Ti2CdN (Cmcm) by r2SCAN (remark: without LO-TO splitting) → highest-frequency Γ mode without LO–TO splitting 607 cm⁻¹
SrHOBr (P63mc) by PET-OMAD-S (machine-learned potential) (remark: without LO-TO splitting) → highest-frequency Γ mode without LO–TO splitting 3592 cm⁻¹